{"compound": "bare Cu(111)", "system": "surface Cu atom (bonded to 9 Cu, and to O of the adsorbate; 0.1 Å above the adsorbate-free surface's top heavy atom) beside intact adsorbed Co(CO)3(NO), coverage 1.14 per nm²", "method": "r²SCAN+rVV10", "shortest bond length Cu-Cu [Å]": 2.46, "longest bond length Cu-Cu [Å]": 2.64, "bond length Cu-O (to the adsorbate) [Å]": 2.03}